{"compound": "trigonal Ta2NbC3", "space_group": "P-3m1", "method": "DFT-PBE", "lattice parameter along the a axis [Å]": 3.167, "cell parameter along the c axis [Å]": 7.764}
{"compound": "rhombohedral Na2HCl", "space_group": "R-3m", "system": "Te_Cl center, in-plane biaxial strain of -0.8%, (0001) orientation (pseudocubic {111}), 1-in-7 substitution", "method": "DFT-PBEsol", "lattice parameter along the a axis [Å]": 3.692, "cell parameter along the c axis [Å]": 18.95, "⟨d_NN⟩ (dopant site, 6-fold coordination) [Å]": 2.977, "relative change in volume per atom [%]": 2.995}
{"compound": "orthorhombic ordered Hf0.25Zr0.25Ti0.5O2", "space_group": "Imm2", "system": "Al_Ti center (site 2 of 2), x_Al = 25%", "method": "DFT-r2SCAN", "lattice parameter along the a axis [Å]": 6.661, "unit-cell edge length b [Å]": 6.655, "cell parameter along the c axis [Å]": 6.180, "⟨d_NN⟩ (dopant site, 6-fold coordination) [Å]": 1.953, "relative change in volume per atom [%]": -1.073}
{"compound": "trigonal ordered Sc0.5In0.5N", "space_group": "P3m1", "method": "DFT-PBEsol", "lattice parameter along the a axis [Å]": 3.531, "cell parameter along the c axis [Å]": 5.444, "D_calc [g cm⁻³]": 5.303, "nearest-neighbor distance averaged over all atoms [Å]": 2.107, "shortest interatomic contact [Å]": 2.091}
{"compound": "tetragonal ordered Ge0.75Sn0.25", "space_group": "P-4m2", "method": "DFT-PBE", "lattice parameter along the a axis [Å]": 4.231, "cell parameter along the c axis [Å]": 6.008}
{"compound": "rhombohedral ordered Sn0.5Ge0.25Si0.25", "space_group": "R3m", "system": "Sb_Sn center (next to 1 Si and 3 Sn), 1/14 substitution", "method": "DFT-PBE", "lattice parameter along the a axis [Å]": 4.328, "cell parameter along the c axis [Å]": 21.63, "⟨d_NN⟩ (dopant site, 4-fold coordination) [Å]": 2.776, "relative change in volume per atom [%]": 0.340}
{"compound": "tetragonal ordered CdTe0.5S0.5", "space_group": "P-4m2", "system": "As_S center, 1/8 substitution", "method": "DFT-PBE", "lattice parameter along the a axis [Å]": 4.448, "cell parameter along the c axis [Å]": 6.299, "⟨d_NN⟩ (dopant site, 4-fold coordination) [Å]": 2.638, "relative change in volume per atom [%]": 0.542}
{"compound": "hexagonal lutetium monotelluride", "space_group": "P6_3/mmc", "method": "DFT-PBEsol", "lattice parameter along the a axis [Å]": 3.999, "cell parameter along the c axis [Å]": 7.639}